According to DFT (r2SCAN), the Mo_Ni substitution at the CSL Σ9 (221)[11̄0] symmetric tilt boundary in NiAl (CsCl structure) (solute on the Ni site 2.8 Å away from the interface plane, boundary area of 0.74 nm² per solute atom) (remark: not checked against measurements) has a segregation energy E_seg (zero: solute substituting in bulk NiAl, negative: bound) of 0.25 eV.
At the DFT (r2SCAN) level, tungsten substituted for aluminum at the coincidence interface of NiAl(110) and oxygen-terminated alpha-quartz SiO₂(0001) (solute on the most open Al site, one per 1.74 nm², 15:8 cell match, 30° rotation, SiO₂ strain 2.9% and 0.8%) (remark: not checked against measurements; an idealized interface, with no sites tried inside the SiO2; the partner has distorted) shows a segregation energy E_seg (zero: solute substituting in bulk NiAl, negative: bound) of 0.14 eV.